Simulation summary

Compound & Symmetry & Case & Method & Remark & Highest-frequency Γ mode without LO–TO splitting [cm-1] \\
\hline
ThOsH6 & R-3m & - & PBEsol0 & without LO-TO splitting & 2139 \\
CaLaNi2Si4 & Amm2 & +3% biaxial strain in the (100) plane, other dimensions held & r2SCAN & without LO-TO splitting & 359 \\